r2SCAN+rVV10 run on adsorbate-free Al(111), C atom (in CH3; bonded to 3 H, and to Al of the surface) of the adsorbed product of the step GaMe3 → GaMe2* + Me*, coverage 0.91 per nm² (remark: the product may have lower forms) finished: bond length C-H = 1.09 Å, bond length C-Al (to the surface) = 2.01 Å, height above the adsorbate-free surface's top heavy atom = 2.6 Å